Calculated properties

Calculations on Fm-3m Au(111) on Fm-3m Li2Se(111) with r²SCAN+rVV10 (remark: this method failed a lab check: work of separation) yield a work of separation (WoS) of 0.672 J/m2.
Calculations on the (110) surface of KCaAl2F9 [C2221] with r2SCAN yield a surface energy γ of 0.72 J/m2.
Calculations on the monolayer ZrS2/NbS2 interface with r²SCAN+rVV10 with HSE06 band edges (remark: this method failed a lab check: a barrier's change between two contacts, against spectra) yield an n-type SBH of 1.13 eV and a p-type SBH of 0.855 eV.
Calculations on an Im-3m Mo(110)/P-421c Pd4Se(100) stack, coincidence cell 4 with r²SCAN+rVV10 yield a shortest nearest-neighbor distance across the interface of 2.55 Å.
Calculations on Pm-3m NiAl(110) on C2/m GaTe(20-1) with r²SCAN+rVV10 with HSE06 band edges (remark: this method failed a lab check: a barrier's change between two metals on one substrate) yield an n-type SBH of 0.763 eV and a p-type SBH of 0.887 eV.
With r2SCAN, we obtain for body-centered cubic vanadium a calculated bandgap energy of 0.00 eV. When V (Im-3m) is measured, the band gap is 0 eV (a metal, no gap).
Calculations on Fm-3m Cs2TeCl6(100) on P21 HfZrO4(001) [ferroelectric hafnia (100)] with r²SCAN+rVV10 with HSE06 band edges yield a ΔEv (film relative to the substrate) of 0.759 eV and a ΔEc (film relative to the substrate) of -1.77 eV.
With r²SCAN+rVV10, we obtain for P63mc CdBr2(0001) [4H polytype] on P63/mmc MoTe2(0001), fit 2 a work of separation (WoS) of 0.222 J/m2, a shortest nearest-neighbor distance across the interface of 3.72 Å and an interface dipole (ID) of -0.0412 eV.